DFT results

* the reaction CH2C* → CHC* + H* on Mo(321): RPBE//rev-vdW-DF2 (remark: not checked against measurements) reaction energy (each species adsorbed separately) -0.75 eV
* surface reaction CFO_ads → CO_ads + F_ads on single-crystal Rh(211): optB88-vdW//rev-vdW-DF2 (remark: not checked against measurements) reaction energy (each species adsorbed separately) -1.19 eV
* the reaction Al(N(CH3)2)2(EtCp)* → Al(N(CH3)2)2* + (EtCp)* on Al/Ir-terminated IrAl(110): r2SCAN+rVV10//rev-vdW-DF2 (remark: this method puts whole depositions too far uphill) reaction energy (each species adsorbed separately) -0.39 eV
* 2×1-reconstructed Si(001) with rebonded SB steps and no spectator adsorbates, reaction H* + H* → H2(g) (recombinative desorption) at the two atoms of the upper terrace's last dimer (Si-H and Si-H), cell cross-section 4.73 nm² parallel to the surface: rev-vdW-DF2//r2SCAN+rVV10 (remark: not checked against measurements; the steps were kept buckled, though a level form with spins is lower in some methods) reaction energy (to the adsorbed products, before desorption) 1.67 eV